Computed values

At the optB88-vdW//rev-vdW-DF2 level, SiBrCl$_{2}$* → SiCl$_{2}$* + Br* on the Si-terminated tetragonal MoSi$_{2}$(112) surface (remark: the same calculation in rev-vdW-DF2 missed its lab check) shows an E$_{a}$ from the adsorbed reactant of 0.28 eV.
According to rev-vdW-DF2, *CH$_{3}$CC → *CH$_{2}$CC + *H on the Al/Ni-terminated NiAl(110) facet (remark: this method missed its lab check) has an E$_{a}$ from the adsorbed reactant of 1.32 eV.
According to RPBE//rev-vdW-DF2, SiCl$_{2}$I$_{2}$* → SiCl$_{2}$I* + I* on the Si-terminated CoSi$_{2}$(111) surface (remark: the reactant is unbound in this method, so this means little) has an E$_{a}$ from the adsorbed reactant of 0.57 eV.
According to rev-vdW-DF2, the reaction Ru(tmm)* → Ru(CH2C(CH)CH2)* + H* on Ru(10-15) (tmm: trimethylenemethane) (remark: this method missed its lab check) has an E$_{a}$ from the adsorbed reactant of 0.62 eV.
At the r²SCAN+rVV10//rev-vdW-DF2 level, CH$_{3}$CO(a) → CH$_{3}$(a) + CO(a) on the molybdenum (110) surface (remark: the same calculation in rev-vdW-DF2 missed its lab check) shows an E$_{a}$ from the adsorbed reactant of 1.42 eV.
According to RPBE//rev-vdW-DF2, the reaction AlH(N(CH3)2)2* → Al(N(CH3)2)2* + H* on Al/Co-terminated CoAl(110) has an E$_{a}$ from the adsorbed reactant of 0.07 eV and a TS energy vs. gas-phase reactant of -1.74 eV.
At the rev-vdW-DF2 level, the splitting of adsorbed SiH$_{2}$Cl into adsorbed SiH$_{2}$ and one chlorine adatom on the silicon-terminated (210) face of HfSi (axis lengths b < c < a) (remark: this method missed its lab check) shows an E$_{a}$ from the adsorbed reactant of 0.03 eV.
According to rev-vdW-DF2, the reaction P2* → 2 P* on Si-terminated MnP-type RhSi(011) (axes b < a < c) (remark: this method missed its lab check) has an E$_{a}$ from the adsorbed reactant of 0.37 eV.